DFT results

gas-phase dissociative ionization e⁻ + Pt(CO)2(SMe2) → Pt(CO)(SMe2)⁺ + CO + 2 e⁻ / B2GP-PLYP-D3(BJ)//ωB97X-D3(BJ) (remark: not checked against measurements) / thermochemical threshold at 0 K 8.86 eV
electron-impact production of H⁺ from gaseous ReH with neutral Re and 2 free electrons in the final state / PBE0-D3(BJ)//ωB97X-D3(BJ) (remark: not checked against measurements) / thermochemical threshold at 0 K 15.81 eV
gas-phase dissociative electron attachment e⁻ + Mg(OEt)2 → Mg(OEt) + OEt⁻ / r²SCAN-D4//ωB97X-D3(BJ) (remark: not checked against measurements) / thermochemical threshold at 0 K 2.23 eV
gas-phase dissociative ionization e⁻ + InH2Et → InH2⁺ + C2H5 + 2 e⁻ / CCSD(T)//ωB97X-D3(BJ) (remark: not checked against measurements) / thermochemical threshold at 0 K 9.21 eV
the gas-phase dissociative ionization e⁻ + GeCl2(OH) → GeCl(OH) + Cl⁺ + 2 e⁻ / CCSD(T)//ωB97X-D3(BJ) (remark: not checked against measurements) / thermochemical threshold at 0 K 14.66 eV
dipolar dissociation (DD) channel e⁻ + CrOF3 → O⁻ + [CrF3]⁺ + e⁻ (gas phase) / B2GP-PLYP-D3(BJ)//ωB97X-D3(BJ) (remark: not checked against measurements; spin-contaminated) / thermochemical threshold at 0 K 12.97 eV
the gas-phase dissociative electron attachment e⁻ + Al(OAc) → Al + OAc⁻ / B2GP-PLYP-D3(BJ)//ωB97X-D3(BJ) (remark: not checked against measurements) / thermochemical threshold at 0 K 2.15 eV
the gas-phase dissociative ionization e⁻ + WOBr4 → WOBr3⁺ + Br + 2 e⁻ / r²SCAN-D4//ωB97X-D3(BJ) (remark: not checked against measurements) / thermochemical threshold at 0 K 9.93 eV
gas-phase ion-pair formation e⁻ + MoMe(CO) → Mo(CO)⁺ + CH3⁻ + e⁻ / ωB97M-V//ωB97X-D3(BJ) (remark: not checked against measurements) / thermochemical threshold at 0 K 8.79 eV
gas-phase dissociative electron attachment e⁻ + SiCpCl2 → SiCpCl + Cl⁻ / ωB97M-V//ωB97X-D3(BJ) (remark: not checked against measurements) / thermochemical threshold at 0 K -1.17 eV
gas-phase ion-pair formation e⁻ + SiPh(OMe)2 → SiPh(OMe)⁺ + OCH3⁻ + e⁻ / B2GP-PLYP-D3(BJ)//ωB97X-D3(BJ) (remark: not checked against measurements) / thermochemical threshold at 0 K 9.34 eV
gas-phase dissociative ionization e⁻ + AlCl(NMe3) → Al(NMe3) + Cl⁺ + 2 e⁻ / r²SCAN-D4//ωB97X-D3(BJ) (remark: not checked against measurements) / thermochemical threshold at 0 K 18.14 eV
gas-phase dissociative ionization e⁻ + SbH2Me → SbHMe + H⁺ + 2 e⁻ / CCSD(T)//ωB97X-D3(BJ) (remark: not checked against measurements) / thermochemical threshold at 0 K 16.39 eV
e + CoF2(OH) → OH + CoF2+ + 2e (dissociative ionization, gas phase) / r²SCAN-D4//ωB97X-D3(BJ) (remark: not checked against measurements) / thermochemical threshold at 0 K 13.24 eV
gas-phase ion-pair formation e⁻ + tBu → CMe2⁺ + CH3⁻ + e⁻, parent molecule: tert-butyl radical / ωB97M-V//ωB97X-D3(BJ) (remark: not checked against measurements) / thermochemical threshold at 0 K 11.43 eV
the gas-phase dissociative ionization e⁻ + GeCl2(thf) → GeCl(thf) + Cl⁺ + 2 e⁻, thf: tetrahydrofuran / ωB97M-V//ωB97X-D3(BJ) (remark: not checked against measurements) / thermochemical threshold at 0 K 17.16 eV
gas-phase EI fragmentation NiPr + e⁻ → [(CH3)2CN]⁺ (rearrangement ion) + H + 2e⁻, parent molecule: isopropylnitrene / PBE0-D3(BJ)//ωB97X-D3(BJ) (remark: not checked against measurements) / thermochemical threshold at 0 K 7.47 eV
dissociative electron capture by gaseous GeFCl to give GeCl + F⁻ / ωB97M-V//ωB97X-D3(BJ) (remark: not checked against measurements) / thermochemical threshold at 0 K 2.10 eV
gas-phase dissociative ionization e⁻ + ZnMe2(OMe2) → ZnMe2⁺ + Me2O + 2 e⁻ / ωB97M-V//ωB97X-D3(BJ) (remark: not checked against measurements) / thermochemical threshold at 0 K 9.28 eV
gas-phase dissociative ionization e⁻ + AlH2(NEtMe) → AlH(NEtMe)⁺ + H + 2 e⁻ / PBE0-D3(BJ)//ωB97X-D3(BJ) (remark: not checked against measurements) / thermochemical threshold at 0 K 9.70 eV
gas-phase dissociative electron attachment e⁻ + StBu → (CH3)2CS + CH3⁻, parent molecule: tert-butanethiyl radical / ωB97M-V//ωB97X-D3(BJ) (remark: not checked against measurements) / thermochemical threshold at 0 K 1.30 eV
dissociative electron capture by gaseous OsO2Cl to give OsOCl + O⁻ / r²SCAN-D4//ωB97X-D3(BJ) (remark: not checked against measurements; includes a large, rough spin-orbit shift) / thermochemical threshold at 0 K 4.88 eV
the gas-phase dissociative electron attachment e⁻ + TiMe2 → TiMe + CH3⁻ / CCSD(T)//ωB97X-D3(BJ) (remark: not checked against measurements) / thermochemical threshold at 0 K 2.75 eV
gas-phase dissociative attachment (e + Rh(CO)(PH3) → PH3 + Rh(CO)⁻) / CCSD(T)//ωB97X-D3(BJ) (remark: not checked against measurements) / thermochemical threshold at 0 K 0.00 eV
the gas-phase dissociative electron attachment e⁻ + IrCp(CO)(NCMe) → Ir(CO)(NCMe) + Cp⁻, NCMe: acetonitrile / r²SCAN-D4//ωB97X-D3(BJ) (remark: not checked against measurements) / thermochemical threshold at 0 K 1.36 eV
dissociative electron capture by Si(SiH3)F3 in the gas phase giving SiF3 + SiH3⁻ / r²SCAN-D4//ωB97X-D3(BJ) (remark: not checked against measurements) / thermochemical threshold at 0 K 2.01 eV
dissociative electron capture by gaseous C2F5Cl to give CF2ClCF2 + F⁻, parent molecule: chloropentafluoroethane / ωB97M-V//ωB97X-D3(BJ) (remark: not checked against measurements) / thermochemical threshold at 0 K 1.99 eV
the gas-phase dissociative electron attachment e⁻ + Ru(EtCp)Et(CO) → Ru(EtCp)(CO) + C2H5⁻ / PBE0-D3(BJ)//ωB97X-D3(BJ) (remark: not checked against measurements) / thermochemical threshold at 0 K 3.29 eV
dissociative electron attachment to gas-phase PH(OH) yielding P(OH)⁻ + H / ωB97M-V//ωB97X-D3(BJ) (remark: not checked against measurements) / thermochemical threshold at 0 K 2.53 eV
electron-induced loss of a singly charged fluorine cation from gas-phase AlF(OH)2 leaving neutral Al(OH)2 and 2 free electrons / ωB97M-V//ωB97X-D3(BJ) (remark: not checked against measurements) / thermochemical threshold at 0 K 24.21 eV
gas-phase dissociative electron attachment e⁻ + Ru(allyl)2(cod) → Ru(allyl)(cod)⁻ + allyl, cod: 1,5-cyclooctadiene / ωB97M-V//ωB97X-D3(BJ) (remark: not checked against measurements) / thermochemical threshold at 0 K 1.32 eV
gas-phase dissociative ionization e⁻ + Mo(iPrCp)2H2 → Mo(iPrCp)H2 + iPrCp⁺ (rearranged) + 2 e⁻ / r²SCAN-D4//ωB97X-D3(BJ) (remark: not checked against measurements) / thermochemical threshold at 0 K 11.81 eV